Calculated properties

When rhombohedral NaAl$_2$TaN$_4$ (No. 166) is calculated with HSE06 hybrid DFT, the calculated smallest direct gap is 2.29 eV.